MgAg4In in C2/m by r2SCAN => adsorption energy of H2O by r2SCAN -0.67 eV, adsorption energy of NH3 by r2SCAN -0.89 eV, adsorption energy of H2O less that of NH3 by r2SCAN 0.226 eV
CsCl-type YCu(110) by r2SCAN => adsorption energy of H2O by r2SCAN -0.99 eV, adsorption energy of NH3 by r2SCAN -0.95 eV, adsorption energy of H2O less that of NH3 by r2SCAN -0.044 eV